Computed values

Q: What does optB86b-vdW give for InRuZr2 [P4/mmm] (on the lattice of Zr2FeIn)?
A: The density of states within about 0.2 eV of the Fermi energy is 0.834 states/eV per atom.

Task: estimate the PBEsol result for MgZn4O5 [R3m] (remark: without LO-TO splitting).
Answer: ω_max(Γ) 603 cm-1